Crystal & Space group & Method & Remark & Energy of mixing from Cd4SSe2Te and Zn4SSe2Te in the Amm2 structure [meV/atom] \\
\hline
ZnCd$_3$SSe$_2$Te & Amm2 & SCAN & doubtful: it includes the strain energy of another functional's geometry & 45.88 \\